Computed values

SrYSe₂F [P4/nmm], (100) face, t_film = 8.1 Å; HSE03; ionization potential: 4.94 eV
Au₃Ag₉Sn₄ [P3m1], Pd_Ag defect (site 4 of 9), x_Pd = 11.1%; optB88-vdW; density of states within about 0.4 eV of the Fermi energy: 0.349 states/eV per atom
Ta2AuAl [I4/mmm]; vdW-DF3-opt1; density of states within about 0.2 eV of the Fermi energy: 0.585 states/eV per atom; average band velocity magnitude at E_F: 4.603 10⁵ m/s
Fe₃Ge₂ [R3̄m], (101̄1) face, t_film = 16.7 Å; r²SCAN; density of states within about 0.2 eV of the Fermi energy: 0.506 states/eV per atom; spin polarization around the Fermi energy: -14.07 %; largest single-site spin moment (m_max): 2.888 μ_B